First-principles data

When Lu2Fe3Al [P6_3/mmc] is calculated with r2SCAN meta-GGA, the density is 9.19 g/cm³, the energy above competing phases is 0 meV/atom, the cohesive energy is 4.57 eV/atom and the states at Fermi level is 0.72 per eV per atom.
When KAgNb2O6 [R3m] is calculated with r2SCAN meta-GGA, the density is 5.57 g/cm³, the energy above competing phases is 19 meV/atom and the cohesive energy is 5.78 eV/atom.
We ran r2SCAN meta-GGA on La2Fe2Co12Cu3 [R3m] and found that its density is 8.39 g/cm³, its cohesive energy is 4.51 eV/atom and its states at Fermi level is 0.597 per eV per atom.
When Tm4Nb2O11 [P-1] is calculated with DFT (PBE) (remark: 4f levels left out), the calculated least direct gap is 2.73 eV.